Simulation summary

Task: estimate the ωB97M-V//r2SCAN+rVV10 result for the reaction O-SiMe3* + SiH2(NEt2)2 → O-SiH2(NEt2)* + SiMe3(NEt2) (inhibitor's displacement; following O-H* + SiMe3(NMe2) → O-SiMe3* + HNMe2; the grafted Si is bonded to one O of the surface) on α-cristobalite SiO₂(101) terminated by 4.9 non-geminal single silanol groups per nm² (1.63 nm² cell) (remark: not checked against measurements).
Answer: reactant adsorption energy (negative if bound) -1.06 eV, reaction energy from separated reactants to separated products -0.01 eV, energy of reaction from isolated reactants to adsorbed products, before any product desorbs -0.63 eV and E_des (product) 0.62 eV

Q: What does HSE06-D3(BJ)//r2SCAN+rVV10 with a CCSD(T) cluster correction give for the etch step (*Si)GeH3 + H2O(g) → *SiH + GeH3(OH)(g) (H2O breaking the last Ge-Si back bond) on H-terminated Si(111) (one H per surface Si atom) (1.15 nm² cell) (remark: not checked against measurements)?
A: The E_ads of the reactant (negative if bound) is -0.10 eV, the reaction energy from separated reactants to separated products is 0.44 eV, the ΔE_rxn from isolated reactants to adsorbed products (before desorption) is 0.21 eV and the energy required to desorb the volatile reaction product is 0.24 eV.